| formula | system | method | remark | result |
|---|---|---|---|---|
| a-SiO2 (4.1 OH/nm²) | reaction O-H* + MoO2Cl2 → O-MoO2Cl* + HCl at a full inhibitor layer of pinacolborane (bound by HBpin + H* → BC6H12O2* + H2; 2.8 per nm²), less one molecule per cell,, cell footprint 1.45 nm², gas pressure set to 10 Pa | transition-state theory on optB88-vdW//r²SCAN+rVV10 | not checked against measurements; one patch of a glass that a learned potential made; the slab has a lower form; with estimated vibrations | log10 of the net turnover frequency in s⁻¹ at 250 °C, neglecting competing reactions 0.0; log10 of the net turnover frequency in s⁻¹ at 400 °C, neglecting competing reactions -0.2; log10 of the net turnover frequency in s⁻¹ at 550 °C, neglecting competing reactions -0.3 |
| bare Cu(111) | reaction Ti(NMe2)4 → Ti(NMe2)3* + NMe2* (Ti(NMe2)4 = tetrakis(dimethylamido)titanium), 0.88 nm² cell, gas at 10 Pa | transition-state theory on r²SCAN+rVV10 | this method missed its lab check on sticking probabilities; crowded by its periodic images; the product can fall back, so it assumes a further step that takes 1 s | log10 of the net turnover frequency in s⁻¹ at 150 °C, neglecting competing reactions -1.7; log10 of the net turnover frequency in s⁻¹ at 250 °C, neglecting competing reactions -4.5; log10 of the net turnover frequency in s⁻¹ at 350 °C, neglecting competing reactions -6.4; log10 of the net turnover frequency in s⁻¹ at 450 °C, neglecting competing reactions -7.9 |
| bare Ru(0001) | reaction [C6H17N2Si]* + Hf(MeCp)2Me(OMe) → Me* + [C6H17N2Si]Hf(MeCp)2(OMe)* (Hf(MeCp)2Me(OMe) = methoxo(methyl)bis(methylcyclopentadienyl)hafnium) at a full inhibitor layer of bis(dimethylamino)dimethylsilane (bound by SiMe2(NMe2)2 → SiC6H17N2* + ½ H2; 1.9 per nm²), 1.57 nm² cell, gas at 10 Pa | transition-state theory on r²SCAN+rVV10 | not checked against measurements; an unconfirmed saddle; the product can fall back, so it assumes a further step that takes 1 s; with estimated vibrations | log10 of the net turnover frequency in s⁻¹ at 150 °C, neglecting competing reactions -20.7; log10 of the net turnover frequency in s⁻¹ at 250 °C, neglecting competing reactions -20.2; log10 of the net turnover frequency in s⁻¹ at 350 °C, neglecting competing reactions -19.8 |
| β-Si3N4(0001) surface with OH and NH densities of 6.0 and 6.0 nm⁻², respectively | reaction O-H* + butanal → O-(butanal·H)*, cell footprint 1.50 nm², gas pressure set to 10 Pa | transition-state theory on HSE06-D3(BJ)//r²SCAN+rVV10 | r2SCAN+rVV10 missed its lab check on sticking probabilities; an unconfirmed saddle; the product can fall back, so it assumes a further step that takes 1 s; the slab has a lower form; with estimated vibrations | log10 of the net turnover frequency in s⁻¹ at 150 °C, neglecting competing reactions -5.3; log10 of the net turnover frequency in s⁻¹ at 250 °C, neglecting competing reactions -7.1; log10 of the net turnover frequency in s⁻¹ at 350 °C, neglecting competing reactions -8.3; log10 of the net turnover frequency in s⁻¹ at 450 °C, neglecting competing reactions -9.1 |
| clean Pt(111) | reaction Ru(tmm)(CO)3 → Ru(tmm)(CO)2* + CO* (Ru(tmm)(CO)3 = tricarbonyl(trimethylenemethane)ruthenium) at a full inhibitor layer of (dimethylamino)trimethylsilane (bound by SiMe3(NMe2) → SiC5H14N* + ½ H2; 1.8 per nm²), less one molecule per cell,, cell footprint 1.67 nm², gas pressure set to 10 Pa | transition-state theory on rev-vdW-DF2//r²SCAN+rVV10 | not checked against measurements; the product can fall back, so it assumes a further step that takes 1 s; with estimated vibrations | log10 of the net turnover frequency in s⁻¹ at 150 °C, neglecting competing reactions 0.7; log10 of the net turnover frequency in s⁻¹ at 250 °C, neglecting competing reactions 0.9; log10 of the net turnover frequency in s⁻¹ at 350 °C, neglecting competing reactions 1.0 |
| Si(100) (2×1) reconstructed surface with every dimer atom capped by one H | reaction Si-H* + HfCp2Cl2 → Si-Cl* + HfH(C5H5)2Cl (HfCp2Cl2 = dichlorobis(cyclopentadienyl)hafnium), cell footprint 1.18 nm², gas pressure set to 10 Pa | transition-state theory on ωB97M-V//r²SCAN+rVV10 | r2SCAN+rVV10 missed its lab check on sticking probabilities | log10 of the net turnover frequency in s⁻¹ at 150 °C, neglecting competing reactions -10.4; log10 of the net turnover frequency in s⁻¹ at 250 °C, neglecting competing reactions -8.7; log10 of the net turnover frequency in s⁻¹ at 350 °C, neglecting competing reactions -7.5; log10 of the net turnover frequency in s⁻¹ at 450 °C, neglecting competing reactions -6.7 |
| clean W(110) | reaction HfCp(NMe2)3 → Hf(C5H5)(NMe2)2* + NMe2* (HfCp(NMe2)3 = (cyclopentadienyl)tris(dimethylamido)hafnium) at a full inhibitor layer of benzaldehyde (bound by benzaldehyde → C7H5O* + ½ H2; 2.0 per nm²), cell footprint 1.48 nm², gas pressure set to 10 Pa | transition-state theory on rev-vdW-DF2//r²SCAN+rVV10 | not checked against measurements; from a constrained structure, not a true saddle; the final products' energy is unknown; the inhibitors move aside, over an unknown barrier; with estimated vibrations | log10 of the net turnover frequency in s⁻¹ at 150 °C, neglecting competing reactions -36.0; log10 of the net turnover frequency in s⁻¹ at 250 °C, neglecting competing reactions -30.4; log10 of the net turnover frequency in s⁻¹ at 350 °C, neglecting competing reactions -26.7 |
| a-Al2O3 (7.2 OH/nm²) | reaction aniline → NHPh* + H* (by N-H scission), cell footprint 1.11 nm², gas pressure set to 10 Pa | transition-state theory on r²SCAN+rVV10 | this method missed its lab check on sticking probabilities; one patch of a glass that a learned potential made; other bonds change too; the product can fall back, so it assumes a further step that takes 1 s; the slab has a lower form; with estimated vibrations | log10 of the net turnover frequency in s⁻¹ at 150 °C, neglecting competing reactions -7.8; log10 of the net turnover frequency in s⁻¹ at 250 °C, neglecting competing reactions -7.5; log10 of the net turnover frequency in s⁻¹ at 350 °C, neglecting competing reactions -8.6; log10 of the net turnover frequency in s⁻¹ at 450 °C, neglecting competing reactions -9.4 |
| bare C54-TiSi2(001) | reaction Ru(tmm)(CO)3 → Ru(tmm)(CO)2* + CO* (Ru(tmm)(CO)3 = tricarbonyl(trimethylenemethane)ruthenium) at a full inhibitor layer of trimethoxy(propyl)silane (bound by Si(nPr)(OMe)3 → SiC5H13O2* + CH3O*; 1.3 per nm²), 1.57 nm² cell, gas at 10 Pa | transition-state theory on r²SCAN+rVV10 | not checked against measurements; from a constrained structure, not a true saddle; the inhibitors move aside, over an unknown barrier; the product can fall back, so it assumes a further step that takes 1 s; the slab has a lower form; the top may be a constrained point on the way into the layer; with estimated vibrations | log10 of the net turnover frequency in s⁻¹ at 150 °C, neglecting competing reactions 0.6; log10 of the net turnover frequency in s⁻¹ at 250 °C, neglecting competing reactions -2.4; log10 of the net turnover frequency in s⁻¹ at 350 °C, neglecting competing reactions -4.5 |
| amorphous WO3 with 4.1 OH per nm² (a model of tungsten's native oxide) | reaction O-H* + HfCp2Cl2 → O-Hf(C5H5)Cl2* + CpH (HfCp2Cl2 = dichlorobis(cyclopentadienyl)hafnium), 1.46 nm² cell, gas at 10 Pa | transition-state theory on optB88-vdW//r²SCAN+rVV10 | r2SCAN+rVV10 missed its lab check on sticking probabilities; a lower path may exist; one patch of a glass that a learned potential made; with estimated vibrations | log10 of the net turnover frequency in s⁻¹ at 150 °C, neglecting competing reactions -3.4; log10 of the net turnover frequency in s⁻¹ at 250 °C, neglecting competing reactions -3.1; log10 of the net turnover frequency in s⁻¹ at 350 °C, neglecting competing reactions -3.0; log10 of the net turnover frequency in s⁻¹ at 450 °C, neglecting competing reactions -2.9 |
| a-HfO2 (6.7 OH/nm²) | reaction C4H10O3P* + H2O → BuPO3H2 + OH* at a full inhibitor layer of butylphosphonic acid (bound by BuPO3H2 + OH* → PC4H10O3* + H2O; 3.3 per nm²), cell footprint 1.19 nm², gas pressure set to 10 Pa | transition-state theory on rev-vdW-DF2//r²SCAN+rVV10 | r2SCAN+rVV10 missed its lab check on layers' densities and losses; includes a rearrangement of the surface; one patch of a glass that a learned potential made; the loss may only thin the layer; the saddle may be that of another motion | log10 of the net turnover frequency in s⁻¹ at 150 °C, neglecting competing reactions -13.7; log10 of the net turnover frequency in s⁻¹ at 250 °C, neglecting competing reactions -9.3; log10 of the net turnover frequency in s⁻¹ at 350 °C, neglecting competing reactions -6.3; log10 of the net turnover frequency in s⁻¹ at 450 °C, neglecting competing reactions -4.2 |
| clean (100) surface of TiN | reaction [C4H9O3P]H* + HfCl4 → [C4H9O3P]HfCl3* + HCl at a full inhibitor layer of butylphosphonic acid (bound by BuPO3H2 → PC4H10O3* + ½ H2; 5.6 per nm²), cell footprint 1.78 nm², gas pressure set to 10 Pa | transition-state theory on rev-vdW-DF2//r²SCAN+rVV10 | not checked against measurements; from a constrained structure, not a true saddle; its electronic state is in doubt; the final products' energy is unknown; with estimated vibrations | log10 of the net turnover frequency in s⁻¹ at 150 °C, neglecting competing reactions -59.4; log10 of the net turnover frequency in s⁻¹ at 250 °C, neglecting competing reactions -48.3; log10 of the net turnover frequency in s⁻¹ at 350 °C, neglecting competing reactions -40.7 |
| amorphous TiO2 with 4.1 OH per nm² | reaction O-[C5H13O2Si]* + MoO2Cl2 → O-MoOCl2(O[C5H13O2Si])* at a full inhibitor layer of trimethoxy(propyl)silane (bound by Si(nPr)(OMe)3 + H* → SiC5H13O2* + CH4O; 2.0 per nm²), 1.46 nm² cell, gas at 10 Pa | transition-state theory on HSE06-D3(BJ)//r²SCAN+rVV10 | not checked against measurements; an unconfirmed saddle; one patch of a glass that a learned potential made; the product can fall back, so it assumes a further step that takes 1 s; with estimated vibrations | log10 of the net turnover frequency in s⁻¹ at 250 °C, neglecting competing reactions -8.9; log10 of the net turnover frequency in s⁻¹ at 400 °C, neglecting competing reactions -8.7; log10 of the net turnover frequency in s⁻¹ at 550 °C, neglecting competing reactions -9.7 |
| AlN(0001) fully covered by NH2 and NH3 in a 3:1 ratio, one per top Al site | reaction N-H* + HfCl4 → N-HfCl3* + HCl, cell footprint 1.00 nm², gas pressure set to 10 Pa | transition-state theory on r²SCAN+rVV10 | this method missed its lab check on sticking probabilities; the polar slab has an unscreened field | log10 of the net turnover frequency in s⁻¹ at 150 °C, neglecting competing reactions 3.0; log10 of the net turnover frequency in s⁻¹ at 250 °C, neglecting competing reactions 4.0; log10 of the net turnover frequency in s⁻¹ at 350 °C, neglecting competing reactions 3.8; log10 of the net turnover frequency in s⁻¹ at 450 °C, neglecting competing reactions 3.4 |
| clean Mo(110) | reaction Ru(EtCp)2 → Ru(EtCp)* + EtCp* (Ru(EtCp)2 = bis(ethylcyclopentadienyl)ruthenium) at a full inhibitor layer of acetic acid (bound by AcOH → C2H3O* + O* + ½ H2; 3.9 per nm²), cell footprint 1.54 nm², gas pressure set to 10 Pa | transition-state theory on rev-vdW-DF2//r²SCAN+rVV10 | not checked against measurements; a product has no bond to the surface, and might desorb; from a constrained structure, not a true saddle; its electronic state is in doubt; the product can fall back, so it assumes a further step that takes 1 s; the top may be a constrained point on the way into the layer; with estimated vibrations | log10 of the net turnover frequency in s⁻¹ at 150 °C, neglecting competing reactions -20.5; log10 of the net turnover frequency in s⁻¹ at 250 °C, neglecting competing reactions -17.0; log10 of the net turnover frequency in s⁻¹ at 350 °C, neglecting competing reactions -16.1 |